Calculated properties

With SevenNet-0 (machine-learned potential), we obtain for the P_B defect in hexagonal rhenium diboride (1-in-16 replacement) a substitution energy of 0.9 eV.
Calculations on the P_Si defect (site 9 of 9) in SnSi₃ (space group P1) (1-in-18 replacement) with DFT (PBEsol) yield a substitution energy of -0.1 eV.
Calculations on the Ta_W defect in NbWSSe₃ (space group P3m1) (1-in-4 replacement) with revTPSS (remark: doubtful: it includes the strain energy of another functional's geometry) yield a substitution energy of -0.7 eV.
Calculations on P substituting for O (site 2 of 3) in Te2GeO6 (space group P21/c) (1 in 24) with MACE-MPA-0+D3(BJ) (machine-learned potential) yield a substitution energy of 4.8 eV.
With r2SCAN meta-GGA, we obtain for the F_O defect (site 4 of 4) in Ba₂SrHf₃O₉ (space group Cmmm) (1-in-18 replacement) (remark: doubtful: it includes the strain energy of another functional's geometry) a substitution energy of 1.4 eV.
With DFT (PBEsol), we obtain for vanadium substituting for Ti in rutile titania (1-in-8 replacement) (remark: doubtful) a substitution energy of 2.3 eV.
With optB88-vdW, we obtain for the Ge_P defect in B₂NP (space group P3m1) (1-in-9 replacement) (remark: doubtful: it includes the strain energy of another functional's geometry) a substitution energy of 2.5 eV.
With DFT (PBEsol), we obtain for the Hf_Zr defect in ZrTaB₄ (space group P6/mmm) (1-in-4 replacement) a substitution energy of 0.0 eV.
With PET-OMAD-S (machine-learned potential), we obtain for the Sb_Ge defect (site 4 of 4) in W₅Ge₄Si₆ (space group P1) (1-in-8 replacement) a substitution energy of 1.5 eV.
Calculations on the Bi_V defect in rutile vanadium dioxide (1-in-8 replacement) with DFT (PBEsol) (remark: doubtful: two programs disagree under PBEsol) yield a substitution energy of 4.7 eV.
With DFT-LDA, we obtain for Sn substituting for In in InGa3Se4 (space group P3m1) (1 in 4) (remark: doubtful: it includes the strain energy of another functional's geometry) a substitution energy of 1.2 eV.
Calculations on the Te_I defect in B2 potassium iodide (1-in-16 replacement) with PBE+D4 (remark: doubtful: it includes the strain energy of another functional's geometry) yield a substitution energy of 2.9 eV.
With PET-MAD-S 1.6 (machine-learned potential), we obtain for the Ta_Pa defect in NaCl-type protactinium nitride (1-in-27 replacement) a substitution energy of 2.7 eV.
Calculations on the Cl_S defect in chalcopyrite CuBS₂ (1-in-16 replacement) with MS2 (remark: doubtful: it includes the strain energy of another functional's geometry) yield a substitution energy of 1.6 eV.
Calculations on the Nb_Ta defect (next to 7 Ge and 3 Si) in Ta₃Ge₅Si (space group C2) (1-in-9 replacement) with rev-vdW-DF2 (remark: doubtful: it includes the strain energy of another functional's geometry) yield a substitution energy of -0.4 eV.
With DFT (PBEsol), we obtain for the N_O defect (next to 1 Co, 1 Pt and 2 Zn) in Pt₂ZnCoO₄ (space group P2/m) (1-in-16 replacement) a substitution energy of 2.6 eV.
Calculations on the Sb_S defect in Sn₅S₂Se₃ (space group C2/m) (1-in-6 replacement) with DFT (PBE) yield a substitution energy of 1.3 eV.
With DFT (PBEsol), we obtain for the Cu_Ni defect in NiMn (space group P4/mmm) (1-in-18 replacement) a substitution energy of 0.3 eV.
Calculations on the Fe_Ga defect (site 2 of 2) in Ga₃AlAs₄ (space group P4̄m2) (+1% biaxial strain in the (001) plane, 1/12 doping) with r2SCAN+rVV10 (remark: doubtful: it includes the strain energy of another functional's geometry) yield a substitution energy of 1.8 eV.
Calculations on the Cd_In defect in InSe (indium monoselenide) (space group Pnnm) (1-in-16 replacement) with DFT (PBE) (remark: doubtful: it includes the strain energy of another functional's geometry) yield a substitution energy of 0.8 eV.
Calculations on the N_O defect in rutile-type iridium dioxide (1-in-16 replacement) with DFT (PBE) yield a substitution energy of 1.7 eV.
Calculations on the S_N defect (site 2 of 4) in SiGe₃N₄O₂ (space group P1) (1-in-12 replacement) with DFT (PBE) yield a substitution energy of 2.8 eV.
Calculations on the Sn_Al defect in gahnite (zinc aluminate) (1-in-8 replacement) with rev-vdW-DF2 (remark: doubtful: it includes the strain energy of another functional's geometry) yield a substitution energy of 7.0 eV.
With r2SCAN meta-GGA, we obtain for the Mg_Mn defect in Hf₂Mn (space group Fd3̄m) (1-in-8 replacement) (remark: doubtful: it includes the strain energy of another functional's geometry) a substitution energy of 1.2 eV.